Calculated properties

When a hexagonal Ti4AuC2Sb(11-20) slab (space group P-6m2) (slab thickness = 6.2 Å) is calculated with r2SCAN, the DOS near EF (about ±0.2 eV) is 0.659 states/eV per atom.
We ran HSE06 on Pd2NiTe2 (space group Ibam) and found that its DOS near EF (about ±0.2 eV) is 0.465 states/eV per atom.
When a (101) film of Zr4GaSi (about 8 Å thick (on the ordered crystal's own axes), with Sn for the outermost Ga) is calculated with HSE06, the DOS near EF (about ±0.2 eV) is 0.590 states/eV per atom.
When a monoclinic NiZn13(110) slab (space group C2/m) (slab thickness = 12.0 Å) is calculated with BEEF-vdW, the DOS near EF (about ±0.2 eV) is 0.285 states/eV per atom.
When a monoclinic ScAu5(010) slab (space group C2/m) (slab thickness = 4.1 Å) is calculated with PBEsol, the DOS near EF (about ±0.2 eV) is 0.525 states/eV per atom.
When a tetragonal Hf5MoRu4(110) slab (space group P4/mmm) (slab thickness = 9.1 Å) is calculated with PBEsol, the DOS near EF (about ±0.2 eV) is 0.941 states/eV per atom.
When a 2D sheet of monoclinic AsP (space group C2/m) (5 monolayers) is calculated with vdW-DF, the DOS near EF (about ±0.2 eV) is 0.099 states/eV per atom.
When a (010)-cut slab of TiNi5 (~10 Å thick, outermost Ni replaced by Pd) is calculated with WC, the DOS near EF (about ±0.2 eV) is 0.784 states/eV per atom.
When tetragonal BaSr3Pd (space group I4mm) is calculated with HSE06, the DOS near EF (about ±0.2 eV) is 0.598 states/eV per atom.
We ran r2SCAN on a hexagonal Au2CuSn3(11-20) slab (space group P6_322) (slab thickness = 7.4 Å) (remark: doubtful) and found that its DOS near EF (about ±0.2 eV) is 0.568 states/eV per atom.
We ran HSE06 on a tetragonal Mg4MnPd5(110) slab (space group P4/mmm) (slab thickness = 8.5 Å) (remark: not the ground state; doubtful) and found that its DOS near EF (about ±0.2 eV) is 0.301 states/eV per atom.
We ran mBEEF on an orthorhombic TaPd2(100) slab (space group Immm) (slab thickness = 5.7 Å) and found that its DOS near EF (about ±0.2 eV) is 1.183 states/eV per atom.
We ran WC on monoclinic Ni7Al3 (space group C2/m) and found that its DOS near EF (about ±0.2 eV) is 0.711 states/eV per atom.
We ran r2SCAN on orthorhombic LaAuZn2Si (space group Imm2) and found that its DOS near EF (about ±0.2 eV) is 0.337 states/eV per atom.
When tetragonal HfZn8 (space group I4/mmm) is calculated with SCAN+rVV10, the DOS near EF (about ±0.2 eV) is 0.310 states/eV per atom.
When a (001)-cut slab of Ni2Al5 (~10 Å thick, outermost Al replaced by In) is calculated with HISS (remark: doubtful), the DOS near EF (about ±0.2 eV) is 0.265 states/eV per atom.
When the (100) surface of MgPdGa (space group Pnma) (8.7 Å film) is calculated with PBEsol, the DOS near EF (about ±0.2 eV) is 0.454 states/eV per atom.
We ran r2SCAN on the (101) surface of Cr2Rh3Zn (space group P4/mmm) (8.5 Å film) and found that its DOS near EF (about ±0.2 eV) is 0.871 states/eV per atom, its degree of spin polarisation around EF is 60.58 % and its maximum atom-resolved spin moment is 3.675 μ_B.
When a (100) film of Zr2Nb (about 8 Å thick, with Ta for the outermost Nb) is calculated with PBEsol, the DOS near EF (about ±0.2 eV) is 1.479 states/eV per atom.
When an orthorhombic CrIr5(110) slab (space group Amm2) (slab thickness = 6.9 Å) is calculated with PBEsol, the DOS near EF (about ±0.2 eV) is 1.130 states/eV per atom, the degree of spin polarisation around EF is -0.25 % and the maximum atom-resolved spin moment is 1.796 μ_B.
We ran PBEsol on a (11-20)-cut slab of Mg4PtPdGe2 (thickness ≈ 9 Å) and found that its DOS near EF (about ±0.2 eV) is 0.229 states/eV per atom.
When an orthorhombic Pd2Se3(010) slab (space group Pbcn) (slab thickness = 9.8 Å) is calculated with HSEsol, the DOS near EF (about ±0.2 eV) is 0.418 states/eV per atom.
We ran HSEsol on Sr2PdIn2 (space group C2/m) and found that its DOS near EF (about ±0.2 eV) is 0.489 states/eV per atom.
We ran PBEsol on a tetragonal VWGe4(110) slab (space group P4/mmm) (slab thickness = 4.6 Å) (remark: doubtful) and found that its DOS near EF (about ±0.2 eV) is 0.967 states/eV per atom.